Compound	Space group	Case	Method	Result	measured
trigonal Ge7Si	P3m1	under uniaxial strain of -0.75% in the [11-20] direction	r2SCAN	minimum optical phonon frequency ω_min at the Γ point (imaginary modes negative) 53.47 cm-1	-
willemite-II Si3N4	-	under an applied pressure of 4 GPa	GFN1-xTB (tight binding)	minimum optical phonon frequency ω_min at the Γ point (imaginary modes negative) 232.6 cm-1	-
cubic BaCaTi2O6	Fm-3m	+2% biaxial strain parallel to (110)	PET-OMAD-S (machine-learned potential)	minimum optical phonon frequency ω_min at the Γ point (imaginary modes negative) -209.9 cm-1	-
low quartz (SiO2)	-	under uniaxial strain of +2% in the [0001] direction	PBEsol	minimum optical phonon frequency ω_min at the Γ point (imaginary modes negative) 113.7 cm-1; average high-frequency dielectric constant 2.459	unstrained SiO2 (α-quartz, P3121): electronic permittivity 2.4
rhombohedral BaSrO2	R-3m	-	LDA	minimum optical phonon frequency ω_min at the Γ point (imaginary modes negative) 82.86 cm-1; average high-frequency dielectric constant 4.207	-
MoNiCu	P3m1	-	PET-OMat-S (machine-learned potential)	minimum optical phonon frequency ω_min at the Γ point (imaginary modes negative) 100.5 cm-1	-
tetragonal NbSi4C5	I-4m2	-	PET-OMat-S (machine-learned potential)	minimum optical phonon frequency ω_min at the Γ point (imaginary modes negative) 121.6 cm-1	-
PbSnSb2	R3m	-	PET-OMAD-S+D3(BJ) (machine-learned potential)	minimum optical phonon frequency ω_min at the Γ point (imaginary modes negative) 16.55 cm-1	-
cubic Al3InP4	P-43m	-0.5% biaxial strain parallel to (001)	PBE+D3	minimum optical phonon frequency ω_min at the Γ point (imaginary modes negative) 96.05 cm-1	-
InGaP2	P3m1	+4.5% biaxial strain in the (0001) plane, other dimensions held	PET-OMat-S+D3(BJ) (machine-learned potential)	minimum optical phonon frequency ω_min at the Γ point (imaginary modes negative) 49.22 cm-1	-
monoclinic GeSi5N8	Pm	under uniaxial strain of +1.5% in the [010] direction	PET-MAD-S 1.6 (machine-learned potential)	minimum optical phonon frequency ω_min at the Γ point (imaginary modes negative) 153.3 cm-1	-
delta2-MoN	-	-	MACE-MPA-0 (machine-learned potential)	minimum optical phonon frequency ω_min at the Γ point (imaginary modes negative) 128.3 cm-1	-
dolomite CaMgC2O6	-	-	PBEsol	minimum optical phonon frequency ω_min at the Γ point (imaginary modes negative) 150.6 cm-1; average high-frequency dielectric constant 2.808; directionally averaged long-wavelength refractive index 1.676; n_e − n_o -0.190	refractive index 1.6 (dolomite, average index), size of the birefringence 0.185 (dolomite, at 589 nm)
YReRu2Si2	Cmmm	-	SevenNet-0 (machine-learned potential)	minimum optical phonon frequency ω_min at the Γ point (imaginary modes negative) 51.63 cm-1	-
NiAl	R-3m	-	LDA	minimum optical phonon frequency ω_min at the Γ point (imaginary modes negative) 203.8 cm-1	-
rhombohedral CuAlC2O6	R-3	-	r2SCAN	minimum optical phonon frequency ω_min at the Γ point (imaginary modes negative) 98.76 cm-1	-
Ru4GeSi3	R3	+2% biaxial strain in the (0001) plane, other dimensions held	PBEsol	minimum optical phonon frequency ω_min at the Γ point (imaginary modes negative) 141.7 cm-1	-
tetragonal SiGeO4	I41md	under uniaxial strain of -1% in the [001] direction	rigid-ion Morse (force field)	minimum optical phonon frequency ω_min at the Γ point (imaginary modes negative) 170.4 cm-1	-
cubic In4PAs3	P-43m	+1.6% strain along the [111] axis, no transverse cell relaxation	r2SCAN	minimum optical phonon frequency ω_min at the Γ point (imaginary modes negative) 57.34 cm-1	-
Ti	P6/mmm	-	PBE	minimum optical phonon frequency ω_min at the Γ point (imaginary modes negative) 136.3 cm-1	-
PbSi2N4	I-42d	-	SevenNet-0 (machine-learned potential)	minimum optical phonon frequency ω_min at the Γ point (imaginary modes negative) 93.82 cm-1	-
In2AlP3	I-4m2	-	PET-OMat-S (machine-learned potential)	minimum optical phonon frequency ω_min at the Γ point (imaginary modes negative) 66.24 cm-1	-
monoclinic GeSi2O6	C2	-	PET-OMat-S (machine-learned potential)	minimum optical phonon frequency ω_min at the Γ point (imaginary modes negative) 120.4 cm-1	-
rutile MgF2	P42/mnm	-	LDA	minimum optical phonon frequency ω_min at the Γ point (imaginary modes negative) 55.82 cm-1	-
rhombohedral Bi2O3	R-3c	-	PBE	minimum optical phonon frequency ω_min at the Γ point (imaginary modes negative) 67.56 cm-1	-
tetragonal BaCa2Sn3O9	P4/mmm	-	rigid-ion Morse (force field)	minimum optical phonon frequency ω_min at the Γ point (imaginary modes negative) -45.16 cm-1	-
PdAuGe2	Pmn21	-	PET-OMAD-S (machine-learned potential)	minimum optical phonon frequency ω_min at the Γ point (imaginary modes negative) 52.15 cm-1	-
tetragonal KCuTiN2	P-4m2	-	LDA	minimum optical phonon frequency ω_min at the Γ point (imaginary modes negative) 100.5 cm-1	-
trigonal SnSi3	P3m1	-	rSCAN	minimum optical phonon frequency ω_min at the Γ point (imaginary modes negative) 75.70 cm-1	-
Mg2Cl3Br	P-6m2	-	r2SCAN	minimum optical phonon frequency ω_min at the Γ point (imaginary modes negative) 53.79 cm-1; average high-frequency dielectric constant 2.687	-
monoclinic HfTi2O6	C2	-	PBEsol	minimum optical phonon frequency ω_min at the Γ point (imaginary modes negative) 52.47 cm-1; average high-frequency dielectric constant 3.273; directionally averaged long-wavelength refractive index 1.809	-
rhombohedral ThP2C	R-3m	-	PBEsol	minimum optical phonon frequency ω_min at the Γ point (imaginary modes negative) -262.6 cm-1	-